Computed values

HfPdAgAl (F-43m), (110) surface, 9.1 Å film; rev-vdW-DF2; vacuum work function 4.32 eV
ordered In₀.₃₇₅Al₀.₆₂₅P₀.₁₂₅As₀.₈₇₅ (R3m, No. 160), Al_In× defect (site 1 of 3), 48-atom simulation cell; r²SCAN; avg. 1NN radial relaxation around the defect (+ outward, − inward) -0.143 angstrom; largest host-atom relaxation distance 0.162 angstrom
CrMnSe₄ (P2/m, No. 10), nanosheet, 2L; LDA; vacuum work function 5.71 eV
NbMoAlC (P63mc), neutral Al-on-Nb antisite, 32-atom cell, from the pure elements; r²SCAN; ΔE_f 1.53 eV
Bi4V2O11 (P-1), Ge substituting for Bi (site 1 of 2), 1 in 8; r2SCAN+D3(BJ)-ATM (remark: doubtful); calculated max. energy gap near E_F 2.015 eV
Ag₂AuVS₄ (I4̄2m, No. 121); r²SCAN; ΔH_f -0.42 eV/atom
TiNi4 (I4/m), (110) surface, 7.9 Å film; r²SCAN; E_surf 2.64 J/m²
Li₂TlAsS₄ (I4̄2m, No. 121); HSE06; ΔH_f -0.71 eV/atom
Y₃IrNi₂Al₃ (P6̄2m, No. 189), (101̄0) slab, 6.0-Å-thick slab; HSE06; calculated energy band gap 0.00 eV
AlN (P4₂/mnm, No. 136); r2SCAN0; calculated max. energy gap near E_F 6.331 eV; calculated E_gap (HOMO-LUMO) 6.331 eV; vs experiment: AlN (wurtzite, P63mc): band gap 6.2 eV (298 K)
beta-Mn-type Mo₃Al₂C, O_C defect, 1 out of 4; MS0 (remark: doubtful: it includes the strain energy of another functional's geometry); substitution energy E_sub -1.51 eV
In3AlAs3Sb (Pm), neutral In-on-Sb antisite, 32-atom cell, from the pure elements; MACE-MPA-0 (machine-learned potential); ΔE_f 1.11 eV
BaSi₂ (P6/mmm, No. 191), Au_Si defect, 4.17% Au substitution; PBEsol; density of states within about 0.4 eV of the Fermi energy 0.492 states/eV per atom
CdAs₂ (P4₁2₁2, No. 92), (001) slab, 20.6-Å-thick slab; HISS (remark: doubtful: it includes the strain energy of another functional's geometry); E_surf 0.36 J/m²
LiFeTi₂O₆ (R3, No. 146), Va_O× defect (site 1 of 2), 40-atom simulation cell; HSE06 (remark: not the ground state); calculated E_gap (HOMO-LUMO) 1.535 eV; cell spin magnetic moment 18 μB; highest spin magnetic moment among all atomic sites 4.148 μB
Ti₃Ir₂Ge₃ (P6̄2m, No. 189), (101̄0) slab, 6.1-Å-thick slab; HSE06; vacuum work function 4.53 eV